DFT results

Cs5HBr2F2 (space group C2/m) / HSE06 (remark: doubtful: it includes the strain energy of another functional's geometry) / energy of mixing from Cs5HF4 and Cs5HBr4 in the C2/m structure: 41.55 meV/atom